| Crystal | Case | Theory | Remark | TS energy relative to separated reactants [eV] | Transition-state destabilization by the inhibitor (positive if raised), inhibited minus uninhibited surface at their respective best sites [eV] |
|---|---|---|---|---|---|
| a-SiO₂ (4.1 OH/nm²) | reaction O-H* + Ru(PhEt)(Et-chd) → O-Ru(PhEt)(Et-chd·H)* (Ru(PhEt)(Et-chd) = (1-ethyl-1,4-cyclohexadiene)(ethylbenzene)ruthenium) at a full inhibitor layer of trimethoxy(propyl)silane (bound by Si(nPr)(OMe)3 + H* → SiC5H13O2* + CH4O; 2.8 per nm²), 1.45 nm² surface unit cell | HSE06-D3(BJ)//r²SCAN+rVV10 | not checked against measurements; a structure isn't fully relaxed; from a constrained structure, not a true saddle; one patch of a glass that a learned potential made; the slab has a lower form | 5.66 | 6.47 |